Calculated properties

PBEsol predicts that TiSiO4 in Cmmm (remark: doubtful) has a wavenumber of the lowest-lying optical phonon at the Brillouin zone centre (negative if imaginary) of 91.70 1/cm, a ⟨ε∞⟩ of 5.740 and an orientationally averaged refractive index in the long-wavelength limit of 2.396.

WC predicts that Sb in I4₁/amd has a N(E) within ~0.4 eV of EF of 0.528 states/eV per atom.

MACE-MPA-0 (machine-learned potential) gives CoNi₆Pt in P4/mmm a B0 of 222 GPa.

CHGNet 0.3.0 (machine-learned potential) gives Si₄TiV in P2/c (+1% [100] uniaxial strain) an atomic volume of 13.4 A^3/atom.

In experiments on Si0.5Ge0.5 (alloy, amorphous), the optical gap is 1.43 eV (film, hydrogenated a-Si,Ge:H, about 50 at.% Ge, magnetron sputtered, Tauc plot). PBE gives ordered Si₀.₅Ge₀.₅ in Pmma (-3% biaxial strain parallel to (010)) (remark: doubtful: so small a gap may close between the k-points) a computed bandgap of 0.06 eV.

SevenNet-l3i5 (machine-learned potential) gives C40 CrSi₂ a wavenumber of the lowest-lying optical phonon at the Brillouin zone centre (negative if imaginary) of 121.2 1/cm.

r²SCAN predicts that ordered TiSi₀.₇₅Ge₀.₂₅ in P2/m (+1% biaxial strain parallel to (100)) has a lattice parameter along the a axis of 4.274 Å, a unit cell dimension b of 3.678 Å, a unit-cell parameter c of 7.650 Å, a density of 4.819 g/cm³, a mean distance to the closest neighbouring atom of 2.640 Å and a shortest Si nearest-neighbour distance of 2.617 Å.

PBEsol gives CuH₂InO₂ in C2 (under 4 GPa pressure) a lattice parameter along the a axis of 8.223 Å, a unit cell dimension b of 5.397 Å, a unit-cell parameter c of 2.808 Å, a density of 5.659 g/cm³, a mean distance to the closest neighbouring atom of 1.365 Å and a shortest H nearest-neighbour distance of 0.989 Å.

PET-OMAD-S (machine-learned potential) gives B₁₃Si₂ in R3̄m a B0 of 141 GPa.

PBE gives Mo7Co in Cmmm (remark: doubtful: it includes the strain energy of another functional's geometry) a formation enthalpy of 0.10 eV atom⁻¹.

revTPSS predicts that ordered SnZr₀.₅Ti₀.₅O₃ in P4mm has a mh* (harmonic average over directions) of 0.456 m0.

Measurements on unstrained SrTiO3 (Pm-3m) find a band gap of 3.2 eV (bulk). HSE06 predicts that cubic SrTiO3 in Pm-3m (-3% uniaxial strain along [001], other dimensions held) has a computed bandgap of 3.30 eV.